When gaseous Zn(OAc) (name: (acetato)zinc) is calculated with ωB97M-V//ωB97X-D3(BJ), the Zn 4s character of the added electron's orbital after structural rearrangement of the anion is 72 %, the O 2p character of the added electron's orbital after structural rearrangement of the anion is 17 %, the fraction of the rearranged anion's excess-electron orbital lying outside the occupied free-atom shells is 7 % and the root-mean-square radius of the orbital occupied by the excess electron in the rearranged anion is 2.1 Å.
When gaseous [ZnF2]2 (name: zinc difluoride dimer) is calculated with ωB97M-V//ωB97X-D3(BJ), the Zn 4s character of the added electron's orbital after structural rearrangement of the anion is 69 %, the F 2p character of the added electron's orbital after structural rearrangement of the anion is 13 %, the fraction of the rearranged anion's excess-electron orbital lying outside the occupied free-atom shells is 16 % and the root-mean-square radius of the orbital occupied by the excess electron in the rearranged anion is 1.8 Å.